Computed values

ωB97M-V//r2SCAN+rVV10 run on amorphous SiO2 with 4.1 OH per nm², full inhibitor layer of 3-hexyne (bound by hexyne + H* → C6H11*), 1.45 nm² cell, 3.4 molecules per nm² (remark: r2SCAN+rVV10 missed its lab check on layers' densities and losses; one patch of a glass that a learned potential made; the slab has a lower form; this layer may not form) finished: total reaction energy of the layer divided by its number of molecules = -1.46 eV